DFT (LDA) predicts that PbSnTe2 in R3m (remark: doubtful: the gap is so narrow that the bands may be crossed or inverted) has a calculated smallest direct gap of 0.885 eV.
PBEsol+SOC predicts that B3P2Sb in P3m1 (-0.5% equibiaxial strain in (0001)) (remark: doubtful: the gap is so narrow that the bands may be crossed or inverted) has a calculated smallest direct gap of 1.519 eV.
hybrid DFT (HSE06) predicts that Li10N3Br in P-6m2 (+2% biaxial (0001) strain at constant perpendicular cell length) has a calculated smallest direct gap of 2.810 eV, an energy relative to the unstrained cell of 3.393 meV/atom and a mean in-plane stress, positive in tension of 2.357 GPa.
hybrid DFT (HSE06) predicts that W3MoSe8 in P-6m2 (+2.4% biaxial strain in the (0001) plane, other dimensions held) has a calculated smallest direct gap of 1.357 eV.
HSE12s predicts that MgBePb2As4 in I-4 has a calculated smallest direct gap of 0.418 eV and a hole mass (harmonic mean over directions) of 0.102 m_e.
hybrid DFT (HSE06) gives Sc3In2N5 in R-3m a calculated smallest direct gap of 3.039 eV.
hybrid DFT (HSE06) gives RbInSbH in P3m1 a calculated smallest direct gap of 1.262 eV.
hybrid DFT (HSE06) gives Mg4ZnO5 in R-3m (-1.6% biaxial strain in the (0001) plane) a calculated smallest direct gap of 5.449 eV.